rhombohedral HgHfCl$_6$ in #148 | r2SCAN+rVV10 | cell volume per atom 24.8 A^3/atom
orthorhombic Li$_2$In in #63 | r²SCAN | cell volume per atom 18.6 A^3/atom
monoclinic CsCeI$_4$ in #15 | r2SCAN+U | cell volume per atom 48.8 A^3/atom
monoclinic Y$_2$MgAg$_6$ in #12 | r²SCAN | cell volume per atom 20.4 A^3/atom
tetragonal Ra$_2$H$_2$Po in #139 | r2SCAN+rVV10 | cell volume per atom 29.9 A^3/atom
rhombohedral Ba$_2$CaV$_2$O$_8$ in #166 | r²SCAN | cell volume per atom 15.1 A^3/atom
monoclinic K$_3$La$_2$PrO$_6$ in #12 | r²SCAN | cell volume per atom 18.4 A^3/atom
Ni9IrGa2 in P4/mmm | r²SCAN | cell volume per atom 11.3 A^3/atom